Computed values

## Na2SrSe2 (P-3m1), gap: G0W0, wavelength: 589, thickness: 500
r²SCAN+rVV10 with independent particles and G0W0's gap results
variation of the optical absorption onset with polarisation: 0.01 eV
optical absorption coefficient α at 589 nm: 0.00 per μm
independent-particle electronic dielectric constant: 3.80
Abbe number V_d: 21.4

## triclinic CaGe2O5 (P-1), gap: G0W0, wavelength: 589, thickness: 500
r²SCAN with independent particles and G0W0's gap results
variation of the optical absorption onset with polarisation: 0.52 eV
optical absorption coefficient α at 589 nm: 0.00 per μm
independent-particle electronic dielectric constant: 3.18
Abbe number V_d: 62.0

## tetragonal sodium tetraselenophosphate (P-421c), gap: G0W0, wavelength: 365, thickness: 500
r²SCAN with independent particles and G0W0's gap results
variation of the optical absorption onset with polarisation: 0.07 eV
optical absorption coefficient α at 365 nm: 0.07 per μm
maximum theoretical power conversion efficiency (PCE) of a solar absorber layer 500 nm thick: 0.3 %
independent-particle electronic dielectric constant: 4.46
Abbe number V_d: 20.4

## KInBr2 (Pnma), gap: G0W0, wavelength: 589, thickness: 500
r²SCAN+rVV10 with independent particles and G0W0's gap results
variation of the optical absorption onset with polarisation: 0.22 eV
optical absorption coefficient α at 589 nm: 0.00 per μm
independent-particle electronic dielectric constant: 3.90
Abbe number V_d: 16.9

## ZnSc2S4 (Fd-3m), gap: G0W0, wavelength: 589, thickness: 500
r²SCAN+rVV10 with independent particles and G0W0's gap results
variation of the optical absorption onset with polarisation: 0.00 eV
optical absorption coefficient α at 589 nm: 0.46 per μm
maximum theoretical power conversion efficiency (PCE) of a solar absorber layer 500 nm thick: 9.3 %
independent-particle electronic dielectric constant: 6.08

## monoclinic Ga2B3P5O20 (C2), gap: HSE06, wavelength: 589, thickness: 500
r²SCAN with independent particles and HSE06's gap results
variation of the optical absorption onset with polarisation: 0.35 eV
optical absorption coefficient α at 589 nm: 0.00 per μm
independent-particle electronic dielectric constant: 2.43
Abbe number V_d: 89.2

## monoclinic Li2CrO3 (C2/c), gap: own, wavelength: 589, thickness: 500
r²SCAN+U with independent particles and r²SCAN+U's gap results
variation of the optical absorption onset with polarisation: 0.49 eV
optical absorption coefficient α at 589 nm: 0.95 per μm
maximum theoretical power conversion efficiency (PCE) of a solar absorber layer 500 nm thick: 17.4 %
independent-particle electronic dielectric constant: 4.36

## orthorhombic Cs2Hg3Te4 (Pbcn), gap: HSE06, wavelength: 589, thickness: 500
r²SCAN with independent particles and HSE06's gap results
variation of the optical absorption onset with polarisation: 0.11 eV
optical absorption coefficient α at 589 nm: 3.26 per μm
maximum theoretical power conversion efficiency (PCE) of a solar absorber layer 500 nm thick: 23.3 %
independent-particle electronic dielectric constant: 7.45

## pyrite-type magnesium ditelluride (Pa-3), gap: HSE06, wavelength: 500, thickness: 500
r²SCAN with independent particles and HSE06's gap results
variation of the optical absorption onset with polarisation: 0.00 eV
optical absorption coefficient α at 500 nm: 13.39 per μm
maximum theoretical power conversion efficiency (PCE) of a solar absorber layer 500 nm thick: 12.1 %
independent-particle electronic dielectric constant: 8.40

## triclinic Hg2PtI6 (P-1), gap: HSE06, wavelength: 589, thickness: 500
r²SCAN with independent particles and HSE06's gap results
variation of the optical absorption onset with polarisation: 0.18 eV
optical absorption coefficient α at 589 nm: 0.00 per μm
maximum theoretical power conversion efficiency (PCE) of a solar absorber layer 500 nm thick: 11.7 %
independent-particle electronic dielectric constant: 6.45

## monoclinic CuNbO3 (C2/m), gap: HSE06, wavelength: 589, thickness: 500
r²SCAN with independent particles and HSE06's gap results
variation of the optical absorption onset with polarisation: 0.03 eV
optical absorption coefficient α at 589 nm: 0.00 per μm
maximum theoretical power conversion efficiency (PCE) of a solar absorber layer 500 nm thick: 14.8 %
independent-particle electronic dielectric constant: 5.41

## tetragonal BaZnAsF (P4/nmm), gap: G0W0, wavelength: 808, thickness: 500
r²SCAN with independent particles and G0W0's gap results
variation of the optical absorption onset with polarisation: 0.60 eV
optical absorption coefficient α at 808 nm: 0.01 per μm
maximum theoretical power conversion efficiency (PCE) of a solar absorber layer 500 nm thick: 4.5 %
independent-particle electronic dielectric constant: 6.81